Simulation summary

crystal	space group	theory	result
Sc2Co2In	Cmmm	r2SCAN meta-GGA	mean Bader charge (Sc) 1.49 e; mean Bader charge (Co) -1.04 e; mean Bader charge (In) -0.90 e
Ni2RhB	Cmcm	r2SCAN meta-GGA	log moment slope with log volume 2.02; hydrostatic bulk modulus 250 GPa